## YRh₂GeSi (space group No. 129)
r2SCAN results
bulk modulus K: 162 GPa

## AgNiFeF₆ (space group No. 163)
r²SCAN+U results
bulk modulus K: 56 GPa

## MgAl2GeN4 (space group I-42m)
r2SCAN results
bulk modulus K: 189 GPa

## Ca₅Zn₂Sn₅ (space group No. 71)
r2SCAN results
bulk modulus K: 46 GPa